## reactant complex of the gas-phase abstraction Rh(Me-amd)(CO)2 + Cl → Rh(CH3NC(CH3)NCH2)(CO)2 + HCl, doublet; Me-amd: N,N'-dimethylacetamidinate
ωB97X-D3(BJ) results
scissile C–H bond distance: 1.10 Å
bond order (Mayer) of the C–H bond broken on going from reactants to products: 0.95
chlorine–hydrogen distance for the bond that the reaction forms: 3.09 Å
bond order (Mayer) of the Cl–H bond formed on going from reactants to products: 0.00

## hydroxylated α-cristobalite SiO2(101) (single silanols, 4.9 OH/nm²), band of the bend of OH bonded to Hf (the lower in wavenumber of 2 such; one mode per cell) at the reacting site after the step O-Hf(NEtMe)(OH)2* + H2O → O-Hf(OH)3* + HNEtMe (earlier: Hf(NEtMe)4 binds at O-H and loses NEtMe as HNEtMe, then H2O replaces the grafted group's NEtMe with OH, releasing HNEtMe (twice)), 1.6 nm² supercell
rev-vdW-DF2 results
remark: such values missed their lab check in r2SCAN+rVV10; the product may have lower forms; less sure, as it couples to atoms that were held
harmonic normal-mode frequency: 626 cm-1

## bare β-Ga2O3(010), surface Ga atom (bonded to 5 O; 1.7 Å below the adsorbate-free surface's top heavy atom) beside reacted AlMe2Cl (split into CH3AlCl (on Ga and O) and CH3 (on Ga)), coverage 0.73 per nm²
r2SCAN ΔSCF on r2SCAN+rVV10 geometries results
remark: its lab check passed, but had no case like this; the surface is metastable, as it has a lower form; other products may be lower
Ga 2p3/2 BE shift from the substrate signal: 0.48 eV
initial-state contribution to the Ga 2p3/2 core-level shift relative to the substrate peak: 0.51 eV
core-hole screening contribution to the Ga 2p3/2 BE shift relative to the substrate signal: -0.03 eV

## reaction Co(iPr-amd)2(g) + 7/18 (CH3)2NNH2(g) → Co(s) + 17/9 HiPr-amd(g) + 7/18 CH3NCH2(g) + 5/18 CH3CN(g) + 1/3 HCN(g), HiPr-amd: N,N'-diisopropylacetamidine, iPr-amd: N,N'-diisopropylacetamidinate
RPBE//rev-vdW-DF2 results
remark: this method missed its lab check, putting depositions too far uphill
ZPE-uncorrected reaction energy (electronic energies only): -1.05 eV
Gibbs free energy change at 200 °C for gaseous reactants and products each at 1 bar: -2.50 eV
Gibbs free energy change at 300 °C for gaseous reactants and products each at 1 bar: -2.79 eV
Gibbs free energy change at 400 °C for gaseous reactants and products each at 1 bar: -3.07 eV

## Al(111) with no preadsorbed species, band of the scissor of CH2 bonded to C and Ru (mixed with the C-C stretch of CH2 bonded to C and Ru; 2 modes per cell) at the reacting site after the step Ru(dmbd)(CO)3 → Ru(dmbd)(CO)2* + CO* (dmbd = 2,3-dimethylbutadiene), 1.1 nm² supercell
rev-vdW-DF2 results
remark: not checked against measurements; the product may have lower forms
IR band intensity per simulation cell (electric field along the surface normal): 0.6 km/mol

## reaction Ti(CH3CH(CH3)O)2* → Ti(CH3CH(CH3)O)(CH3C(CH3)O)* + H* on Si/Ti-terminated C54-TiSi2(131) (axes a < b < c)
optB88-vdW//rev-vdW-DF2 results
remark: this method puts whole depositions too far uphill
reaction energy with each species adsorbed separately: 0.43 eV

## CH4 adsorbed on clean zinc-blende ZnS(110), 0.82 intact molecules per nm²
r2SCAN+rVV10 results
net atoms-in-molecules (Bader) charge on the adsorbate: 0.00 e
adsorption-induced vacuum level shift: -0.17 eV

## OH-terminated Si(111) (one OH per surface Si atom), band of the O-H stretch of weakly hydrogen-bonded OH bonded to Si (one mode per cell) at the reacting site after the step O-H* + MoO2Cl2 → O-MoO2Cl* + HCl, 1.2 nm² supercell
rev-vdW-DF2 results
remark: an idealized termination; the product may have lower forms
harmonic normal-mode frequency: 3609 cm-1

## the reaction CHCHN* → C2H2* + N* on Co/Si-terminated CoSi2(110)
optB88-vdW//rev-vdW-DF2 results
remark: the same calculation in rev-vdW-DF2 missed its lab check
E_a from the adsorbed reactant: 1.42 eV

## amorphous In-Zn-O with In:Zn = 1:2, O atom (bonded to 1 In and 3 Zn; 3.42 Å from the defect) at an O vacancy holding one H (charge +1; as H on metal; the missing O was bonded to 3 Zn; nearest metals Zn at 1.7 Å, Zn at 1.8 Å, Zn at 2.7 Å, Zn at 2.9 Å and Zn at 3.2 Å)
DFT (r2SCAN) results
remark: such values missed their lab check; a learned potential made the glass
¹⁷O quadrupolar coupling constant C_Q: -1.49 MHz
quadrupole asymmetry parameter η: 0.76

## gaseous ZrF4(AsH3), name: (arsine)tetrafluorozirconium
G0W0@ωB97X-D3(BJ)//ωB97X-D3(BJ) results
remark: not checked against measurements
vertical ionization energy from occupied level 1 (counted from the HOMO, degenerate levels as one): 11.6 eV
vertical ionization energy from occupied level 2 (counted from the HOMO, degenerate levels as one): 14.4 eV
vertical ionization energy from occupied level 3 (counted from the HOMO, degenerate levels as one): 14.7 eV
vertical ionization energy from occupied level 4 (counted from the HOMO, degenerate levels as one): 15.3 eV
vertical ionization energy from occupied level 5 (counted from the HOMO, degenerate levels as one): 15.7 eV
vertical ionization energy from occupied level 6 (counted from the HOMO, degenerate levels as one): 15.9 eV

## surface reaction Al(C2H5)3* → Al(C2H5)2* + C2H5* on η2 CuAl(001) (Al/Cu termination, b < c < a setting)
harmonic transition-state theory on RPBE//rev-vdW-DF2 results
remark: the saddle has no imaginary mode on a rigid slab
log10(k_f/s⁻¹) at 200 °C: 12.3
log10(k_f/s⁻¹) at 300 °C: 12.3
log10(k_f/s⁻¹) at 400 °C: 12.3
common logarithm of the rate constant of the back reaction in s⁻¹ per site, at 300 °C and unit coverages: 7.9
log₁₀ of the surface reaction probability per collision from the gas phase at 300 °C: -4.9

## HfO2, recoiling Hf atom, monoclinic baddeleyite structure, axes a < b < c, β = 99°, bonded to 7 O, 192-atom cell at 0 K, kicked along [0.39 -0.19 -1], 57° from pointing at a bonded neighbour, on a line that passes 1.2 Å from the O atom 3.5 Å ahead, one trajectory after a recoil of 42.8 eV
PBEsol on r2SCAN geometries results
remark: not checked against measurements
stored energy of the relaxed damage: 2.77 eV

## amorphous phase of In-Ga-Zn-O with 1:1:2 cation stoichiometry, Zn atom (bonded to 4 O at 1.83 to 2.34 Å), defect-free, melt-quenched sample 7
r2SCAN with semicore states results
remark: such values missed their lab check; a learned potential made the glass
electric quadrupole interaction constant C_Q(⁶⁷Zn): 42.9 MHz

## the reaction NiCl2* → NiCl* + Cl* on Si-terminated NiSi2(111) precovered with 15.6 Si per nm², 1.15 nm² cell
harmonic transition-state theory on RPBE//rev-vdW-DF2 results
log₁₀ of the surface reaction probability per collision from the gas phase at 300 °C: 0.0

## amorphous In-Zn-O with In:Zn = 1:5, Zn atom (with a share of the trapped electrons; neighbours O at 1.92, 1.95 and 2.29 Å; nearest metal Zn at 2.43 Å; 2.55 Å from the defect) at interstitial H (charge -1; as a hydroxyl; nearest metals Zn at 2.4 Å, Zn at 2.4 Å, Zn at 2.5 Å, Zn at 2.6 Å and Zn at 2.6 Å)
DFT (r2SCAN) results
remark: a learned potential made the glass; it may ionize in a larger cell; metals trap two of the electrons, and in HSE06 such forms are almost never as stable as charge +1; includes a lasting rearrangement of the glass
gain ΔN_s in sphere-integrated s-state occupation, referenced to the same atom in the defect-free system: 0.10